{"compound": "zinc molybdenum oxide", "space_group": "P2/c, no. 13", "lab value": "ZnMoO4 (P-1): formation enthalpy -1139.7 kJ/mol, or -1.9687 eV/atom", "method": "GGA-PBEsol", "energy of formation [eV/atom]": -1.88}
{"compound": "TiWPd2Si2", "space_group": "P21/m, no. 11", "method": "LAK", "remark": "doubtful: it includes the strain energy of another functional's geometry", "energy of formation [eV/atom]": -0.40}
{"compound": "AgNa2VSe4", "space_group": "I-42m, no. 121", "method": "HSE", "energy of formation [eV/atom]": -0.75}
{"compound": "ZnBe2S3", "space_group": "Cc", "method": "SCAN", "remark": "doubtful: it includes the strain energy of another functional's geometry", "energy of formation [eV/atom]": -1.15}
{"compound": "Sr2Mg2SiGe", "space_group": "P21/m, no. 11", "method": "DFT-LDA", "remark": "doubtful: it includes the strain energy of another functional's geometry", "energy of formation [eV/atom]": -0.52}
{"compound": "Ca3Se2S", "space_group": "Pm, no. 6", "method": "PET-OMAD-S (machine-learned potential)", "energy of formation [eV/atom]": -1.90}
{"compound": "Ag2S3", "space_group": "R-3m, no. 166", "method": "PET-MAD-S 1.6 (machine-learned potential)", "remark": "doubtful: it includes the strain energy of another functional's geometry", "energy of formation [eV/atom]": 0.21}
{"compound": "YReNi4", "space_group": "F-43m, no. 216", "method": "DFT-LDA", "remark": "doubtful: it includes the strain energy of another functional's geometry", "energy of formation [eV/atom]": 0.03}
{"compound": "HfNb6C2N5", "space_group": "Imm2, no. 44", "method": "DFT-LDA", "remark": "doubtful: it includes the strain energy of another functional's geometry", "energy of formation [eV/atom]": -1.45}
{"compound": "MgNi2O5", "space_group": "Cmcm", "system": "spins ferromagnetic", "method": "GGA-PBEsol", "remark": "doubtful", "energy of formation [eV/atom]": -1.03}
{"compound": "Hf5In11", "space_group": "P4mm, no. 99", "method": "GGA-PBEsol", "energy of formation [eV/atom]": -0.16}
{"compound": "Zr6GeSb2", "space_group": "P-62c, no. 190", "method": "AM05", "remark": "doubtful: it includes the strain energy of another functional's geometry", "energy of formation [eV/atom]": -0.68}
{"compound": "Li2AlGaSSe3", "space_group": "P1, no. 1", "method": "MACE-MPA-0 (machine-learned potential)", "energy of formation [eV/atom]": -1.04}
{"compound": "CdSbO2Cl", "space_group": "C2/m, no. 12", "method": "r²SCAN", "energy of formation [eV/atom]": -1.29}
{"compound": "AgCu3Al3", "space_group": "I4mm, no. 107", "method": "r²SCAN", "energy of formation [eV/atom]": -0.11}
{"compound": "Ta3TiMn8Al4", "space_group": "Pm-3m, no. 221", "method": "GGA-PBEsol", "energy of formation [eV/atom]": -0.31}